| Compound | Case | Method | Remark | Result |
|---|---|---|---|---|
| amorphous CaMgSi2O6 | reaction Si-O + NH3 → Si-NH2 + H-O of one molecule with one Si-O bond, at one 1.65 Å bond picked for a low product, with the attacked Si bonded to 4 O, and the leaving O to 1 Si and 2 Mg at angles of 113° and 125° to the bond | r²SCAN+rVV10 | this method missed its lab check on reaction energies; a learned potential made the glass; other bonds change too; the search is unsure in glasses with a metal | ΔG_rxn (25 °C, each gas at 1 bar) 0.48 eV; ΔG_rxn (400 °C, each gas at 1 bar) 1.11 eV; ΔG_rxn (900 °C, each gas at 1 bar) 1.90 eV |
| silicon-rich hydrogenated amorphous silicon nitride (SiN:H) with 13% H (modelled as Si52N56H16) | reaction Si-H + H2 → Si-H + H2 of one molecule with one Si-H bond, at one 1.48 Å bond picked as typical, with the attacked Si bonded to 1 H and 3 N, and the leaving H to 1 Si | r²SCAN+rVV10 | this method missed its lab check on reaction energies; the glass is a bond-switching model; an exchange, so it measures only a rearrangement of the glass | reaction free energy (25 °C, 1 bar of each gas, by-product in the gas phase) 0.00 eV; reaction free energy (400 °C, 1 bar of each gas, by-product in the gas phase) 0.00 eV; reaction free energy (900 °C, 1 bar of each gas, by-product in the gas phase) 0.00 eV |
| amorphous organosilicate dielectric (SiCOH) containing one -CH3 group per silicon atom (simulated as Si22C22O33H66) | reaction Si-CH3 + H2S → Si-SH + CH4 of one molecule with one Si-CH3 bond, at one 1.85 Å bond picked for a low transition state, with the attacked Si bonded to 2 O and 2 C, and the leaving C to 3 H and 1 Si at angles of 111°, 111° and 113° to the bond | r²SCAN+rVV10 | this method missed its lab check on reaction energies; the glass is a bond-switching model | reaction free energy (25 °C, 1 bar of each gas, by-product in the gas phase) -0.59 eV; reaction free energy (400 °C, 1 bar of each gas, by-product in the gas phase) -0.54 eV; reaction free energy (900 °C, 1 bar of each gas, by-product in the gas phase) -0.46 eV |
| SiOCN glass (H atomic fraction 11%, model stoichiometry Si40O40N18C10H14) | reaction Si-C + CH3OH → Si-OCH3 + H-C of one molecule with one Si-C bond, at one 1.91 Å bond picked for a low transition state, with the attacked Si bonded to 1 O and 3 C, and the leaving C to 4 Si at angles of 106°, 107° and 122° to the bond | r²SCAN+rVV10 | this method missed its lab check on reaction energies; the glass is a bond-switching model | ΔG_rxn (25 °C, each gas at 1 bar) 0.78 eV; ΔG_rxn (400 °C, each gas at 1 bar) 1.51 eV; ΔG_rxn (900 °C, each gas at 1 bar) 2.45 eV |
| amorphous Na2Si2O5 | reaction Si-O + HF → Si-F + H-O of one molecule with one Si-O bond, at one 1.64 Å bond picked as typical, with the attacked Si bonded to 4 O, and the leaving O to 2 Si at an angle of 130° to the bond | r²SCAN+rVV10 | this method missed its lab check on reaction energies; a learned potential made the glass; other bonds change too; the search is unsure in glasses with a metal | ΔG_rxn (25 °C, each gas at 1 bar) 0.61 eV; ΔG_rxn (400 °C, each gas at 1 bar) 1.20 eV; ΔG_rxn (900 °C, each gas at 1 bar) 1.97 eV |
| non-crystalline TiO2 | reaction Ti-O + H2S → Ti-SH + H-O of one molecule with one Ti-O bond, at one 1.88 Å bond picked for a low transition state, with the attacked Ti bonded to 6 O, and the leaving O to 3 Ti at angles of 94° and 131° to the bond | r²SCAN+rVV10 | this method missed its lab check on reaction energies; a learned potential made the glass; other bonds change too; the search is unsure in glasses with a metal; the attacked bond doesn't fully break; includes a lasting rearrangement of the glass | ΔG_rxn (25 °C, each gas at 1 bar) 0.91 eV; ΔG_rxn (400 °C, each gas at 1 bar) 1.56 eV; ΔG_rxn (900 °C, each gas at 1 bar) 2.38 eV |
| non-crystalline La2Hf2O7 | reaction La-O + HF → La-F + H-O of one molecule with one La-O bond, at one 2.4 Å bond picked as typical, with the attacked La bonded to 7 O, and the leaving O to 1 Hf and 2 La at angles of 100° and 106° to the bond | r²SCAN+rVV10 | this method missed its lab check on reaction energies; a learned potential made the glass; other bonds change too; the search is unsure in glasses with a metal; the molecule falls apart with no barrier; the attacked bond doesn't fully break | ΔG_rxn (25 °C, each gas at 1 bar) -0.81 eV; ΔG_rxn (400 °C, each gas at 1 bar) -0.22 eV; ΔG_rxn (900 °C, each gas at 1 bar) 0.56 eV |
| non-crystalline Nb2O5 | reaction Nb-O + CH3OH → Nb-OCH3 + H-O of one molecule with one Nb-O bond, at one 2.05 Å bond picked as typical, with the attacked Nb bonded to 7 O, and the leaving O to 2 Nb at an angle of 110° to the bond | r²SCAN+rVV10 | this method missed its lab check on reaction energies; a learned potential made the glass; other bonds change too; the search is unsure in glasses with a metal; the attacked bond doesn't fully break | ΔG_rxn (25 °C, each gas at 1 bar) 0.73 eV; ΔG_rxn (400 °C, each gas at 1 bar) 1.51 eV; ΔG_rxn (900 °C, each gas at 1 bar) 2.50 eV |
| non-crystalline Al2SiO5 | reaction Al-O + HBr → Al-Br + H-O of one molecule with one Al-O bond, at one 1.75 Å bond picked as typical, with the attacked Al bonded to 4 O, and the leaving O to 3 Al at angles of 93° and 146° to the bond | r²SCAN+rVV10 | this method missed its lab check on reaction energies; a learned potential made the glass; other bonds change too; the search is unsure in glasses with a metal; the molecule splits at another bond first | ΔG_rxn (25 °C, each gas at 1 bar) 1.74 eV; ΔG_rxn (400 °C, each gas at 1 bar) 2.37 eV; ΔG_rxn (900 °C, each gas at 1 bar) 3.18 eV |
| non-crystalline LaAlO3 | reaction Al-O + HCl → Al-Cl + H-O of one molecule with one Al-O bond, at one 1.74 Å bond picked for a low transition state and for a low product, with the attacked Al bonded to 4 O, and the leaving O to 2 Al and 1 La at angles of 121° and 143° to the bond | r²SCAN+rVV10 | this method missed its lab check on reaction energies; a learned potential made the glass; other bonds change too; the search is unsure in glasses with a metal; the molecule splits at another bond first; the attacked bond doesn't fully break | ΔG_rxn (25 °C, each gas at 1 bar) -0.98 eV; ΔG_rxn (400 °C, each gas at 1 bar) -0.37 eV; ΔG_rxn (900 °C, each gas at 1 bar) 0.41 eV |
| SiBCN glass (H atomic fraction 8%, model stoichiometry Si28B24N54C8H10) | reaction B-C + CH3OH → B-OCH3 + H-C of one molecule with one B-C bond, at one 1.42 Å bond picked for a low product, with the attacked B bonded to 1 N and 1 C, and the leaving C to 1 B and 2 Si at angles of 117° and 125° to the bond | r²SCAN+rVV10 | this method missed its lab check on reaction energies; the glass is a bond-switching model; this glass's gap and easiest reactions may be those of defects; the molecule splits at another bond first; the attacked bond doesn't fully break | ΔG_rxn (25 °C, each gas at 1 bar) -1.64 eV; ΔG_rxn (400 °C, each gas at 1 bar) -0.92 eV; ΔG_rxn (900 °C, each gas at 1 bar) 0.00 eV |
| a-Si:H (10% H, H12Si108 cell) | reaction Si-H + CH3OH → Si-OCH3 + H2 of one molecule with one Si-H bond, at one 1.49 Å bond picked for a low product, with the attacked Si bonded to 1 H and 3 Si, and the leaving H to 1 Si | r²SCAN+rVV10 | this method missed its lab check on reaction energies; a learned potential made the glass; some cells of the glass have a lower form | reaction free energy (25 °C, 1 bar of each gas, by-product in the gas phase) -0.77 eV; reaction free energy (400 °C, 1 bar of each gas, by-product in the gas phase) -0.60 eV; reaction free energy (900 °C, 1 bar of each gas, by-product in the gas phase) -0.42 eV |
| organosilicate glass (SiCOH) with CH2 as a quarter of its bridges (modelled as Si32C16O48H32) | reaction Si-C + HBr → Si-Br + H-C of one molecule with one Si-C bond, at one 1.85 Å bond picked as typical, with the attacked Si bonded to 2 O and 2 C, and the leaving C to 2 H and 2 Si at angles of 109°, 109° and 110° to the bond | r²SCAN+rVV10 | this method missed its lab check on reaction energies; the glass is a bond-switching model | ΔG_rxn (25 °C, each gas at 1 bar) 0.99 eV; ΔG_rxn (400 °C, each gas at 1 bar) 1.56 eV; ΔG_rxn (900 °C, each gas at 1 bar) 2.30 eV |
| non-crystalline GeSe2 | reaction Ge-Se + HBr → Ge-Br + H-Se of one molecule with one Ge-Se bond, at one 2.39 Å bond picked for a low transition state, with the attacked Ge bonded to 4 Se, and the leaving Se to 2 Ge at an angle of 103° to the bond | r²SCAN+rVV10 | this method missed its lab check on reaction energies; a learned potential made the glass; counted from a lower form of the glass | ΔG_rxn (25 °C, each gas at 1 bar) 0.43 eV; ΔG_rxn (400 °C, each gas at 1 bar) 0.96 eV; ΔG_rxn (900 °C, each gas at 1 bar) 1.63 eV |
| non-crystalline Zn2SiO4 | reaction Zn-O + HF → Zn-F + H-O of one molecule with one Zn-O bond, at one 2.03 Å bond picked for a low product, with the attacked Zn bonded to 4 O, and the leaving O to 1 Si and 2 Zn at angles of 91° and 139° to the bond | r²SCAN+rVV10 | this method missed its lab check on reaction energies; a learned potential made the glass; other bonds change too; the search is unsure in glasses with a metal; the molecule splits at another bond first; the attacked bond doesn't fully break | ΔG_rxn (25 °C, each gas at 1 bar) -1.27 eV; ΔG_rxn (400 °C, each gas at 1 bar) -0.68 eV; ΔG_rxn (900 °C, each gas at 1 bar) 0.08 eV |
| amorphous Hf2Si2O5N2 | reaction Si-O + NH3 → Si-NH2 + H-O of one molecule with one Si-O bond, at one 1.61 Å bond picked for a low product, with the attacked Si bonded to 3 O and 1 N, and the leaving O to 1 Si and 1 Hf at an angle of 97° to the bond | r²SCAN+rVV10 | this method missed its lab check on reaction energies; a learned potential made the glass; other bonds change too; the search is unsure in glasses with a metal | ΔG_rxn (25 °C, each gas at 1 bar) 0.32 eV; ΔG_rxn (400 °C, each gas at 1 bar) 0.99 eV; ΔG_rxn (900 °C, each gas at 1 bar) 1.85 eV |
| non-crystalline Ga2O3 | reaction Ga-O + H2S → Ga-SH + H-O of one molecule with one Ga-O bond, at one 1.88 Å bond picked as typical, with the attacked Ga bonded to 4 O, and the leaving O to 3 Ga at angles of 123° and 136° to the bond | r²SCAN+rVV10 | this method missed its lab check on reaction energies; a learned potential made the glass; other bonds change too; the search is unsure in glasses with a metal; the molecule falls apart with no barrier; includes a lasting rearrangement of the glass | ΔG_rxn (25 °C, each gas at 1 bar) 2.67 eV; ΔG_rxn (400 °C, each gas at 1 bar) 3.35 eV; ΔG_rxn (900 °C, each gas at 1 bar) 4.22 eV |
| non-crystalline sp² BN | reaction B-N + HCl → B-Cl + H-N of one molecule with one B-N bond, at one 1.45 Å bond picked for a low transition state, with the attacked B bonded to 3 N, and the leaving N to 3 B at angles of 112° and 115° to the bond | r²SCAN+rVV10 | this method missed its lab check on reaction energies; the glass is a bond-switching model; the molecule falls apart with next to no barrier; the attacked bond doesn't fully break | ΔG_rxn (25 °C, each gas at 1 bar) -0.40 eV; ΔG_rxn (400 °C, each gas at 1 bar) 0.21 eV; ΔG_rxn (900 °C, each gas at 1 bar) 1.00 eV |